the (0001) trigonal FeNiCuGe2 surface in P3m1 was studied in r2SCAN meta-GGA, where its surface energy equals 1.08 J/m².
Within r2SCAN+rVV10, the (102) tetragonal Ag2BeSnTe4 surface in I-42m is found to have a surface energy of 0.42 J/m².
Within r2SCAN meta-GGA, the (100) surface of Tl24CaHg7Br40 in I-4m2 (remark: perhaps lowered by a distortion) is found to have a surface energy of 0.13 J/m².
The (112) surface of HfNbB4 in Immm was studied in r2SCAN+rVV10, where its surface energy equals 2.69 J/m².
Within r2SCAN+rVV10, the (102) surface of PrAuSb2 in P4/nmm is found to have a surface energy of 0.90 J/m².
Within r2SCAN meta-GGA, the (113) surface of Pb5Zr2Ti3O15 in Cm is found to have a surface energy of 1.02 J/m².
Within r2SCAN+rVV10, the (221) tetragonal HfZr2Ge2 surface in P4/mbm is found to have a surface energy of 2.13 J/m².
The (110) surface of Ti5Sn5O14 in P1 was studied in DFT (PBEsol), where its surface energy equals 0.30 J/m².